TiC(100) (bare) versus OH-terminated a-SiO2 at 4.1 per nm², initial uptake of tricarbonyl(trimethylenemethane)ruthenium with no inhibitor, partial pressure of the precursor: 10 Pa
functional: transition-state theory on r2SCAN+rVV10 (no better than guessing on published processes)
remark: this method missed its lab check on sticking probabilities; first steps on ideal surfaces, not a film's selectivity; one patch of a glass that a learned potential made; the reference surface relaxed to a lower form; the slab has a lower form; this approach missed its lab check on selectivity; uptake on TiC(100) may be too low
log10 of the uptake rate on TiC(100) over that on SiO2 (150 °C): 7.4